## aluminum nitride (AlN), missing Al atom next to a Be-for-Al substitution (VAl–BeAl), charge -1, spin 3/2, about Cs symmetry, nucleus: Al with 4 N at 1.87 to 1.89 Å, 5.02 Å from the atom with the most spin
HSE06 results
remark: a state with opposed spins is lower; the ground state is unsure; the isotropic part lacks core polarization
principal ²⁷Al hyperfine value (smallest in size): -7.32 MHz
principal ²⁷Al hyperfine value (middle in size): -8.52 MHz
principal ²⁷Al hyperfine value (largest in size): -8.71 MHz

## α-Al2O3 (R-3c), Ge on Al's site next to Ge on Al's site, charge -1, spin 1/2, about C1 symmetry, nucleus: Al with 6 O at 1.82 to 1.99 Å, 2.85 Å from the atom with the most spin
HSE06 results
remark: this charge is never the stable one; the isotropic part lacks core polarization
principal ²⁷Al hyperfine value (smallest in size): -3.81 MHz
principal ²⁷Al hyperfine value (middle in size): -5.10 MHz
principal ²⁷Al hyperfine value (largest in size): -5.44 MHz